Calculated properties

compound & symmetry & system & functional & remark & defect formation energy [eV] \\
\hline
Pd$_{5}$Au & C2/m & neutral gold on the palladium site (Au$_{Pd}$) (site 3 of 3), in the gold-rich limit, using a cell of 36 atoms & HSE06 & doubtful: it includes the strain energy of another functional's geometry & -0.2 \\
CaPt3P & C2/m & neutral Pt vacancy (12-fold site), 30-atom cell, from the pure elements & MS-PBEl & doubtful: it includes the strain energy of another functional's geometry & 1.4 \\
Mg$_{2}$Ir$_{2}$Si & P4/mbm & neutral magnesium-site vacancy (V$_{Mg}$), 40-atom supercell, referenced to the pure elements & r²SCAN & - & 1.6 \\
MgLaAgSi2 & I-4m2 & neutral Ag vacancy, 25-atom cell, from the pure elements & PBEsol & - & 1.4 \\
In$_{2}$Ga$_{3}$AlAs$_{6}$ & P2 & neutral indium-site vacancy (V$_{In}$), 24-atom supercell, referenced to the pure elements & optB86b-vdW & doubtful: it includes the strain energy of another functional's geometry & 2.8 \\
Nb$_{2}$Si$_{3}$C$_{5}$ & P3m1 & neutral carbon-site vacancy (V$_{C}$) (site 1 of 5), 40-atom supercell, referenced to the pure elements & r²SCAN+rVV10 & - & 2.4 \\
ordered GaAs$_{0.625}$Sb$_{0.375}$ & P$\bar{4}$ & neutral antimony on the arsenic site (Sb$_{As}$) (site 1 of 4), 32-atom supercell, referenced to the pure elements & PET-OMat-S (machine-learned potential) & - & 0.5 \\
ordered CdSe$_{0.5}$Te$_{0.5}$ & P3m1 & neutral cadmium-site vacancy (V$_{Cd}$) (next to 1 Se and 3 Te), 36-atom supercell, referenced to the pure elements & r²SCAN & - & 2.9 \\
Sc$_{3}$PtC & Imma & neutral scandium on the platinum site (Sc$_{Pt}$), 30-atom supercell, referenced to the pure elements & PBEsol & - & 3.3 \\
Y6Ge2Se3S & P-1 & neutral Y vacancy (next to 1 Ge, 2 S and 3 Se), 36-atom cell, from the pure elements & vdW-DF-C09 & doubtful: it includes the strain energy of another functional's geometry & 2.7 \\
MgInCl$_{3}$ & Pm$\bar{3}$m & neutral chlorine on the indium site (Cl$_{In}$), 40-atom supercell, referenced to the pure elements & rev-vdW-DF2 & doubtful: it includes the strain energy of another functional's geometry & 3.3 \\
TaPt$_{6}$Al & P4/mmm & neutral aluminum on the platinum site (Al$_{Pt}$) (next to 8 Pt and 4 Ta), 32-atom supercell, referenced to the pure elements & PBEsol & - & 0.6 \\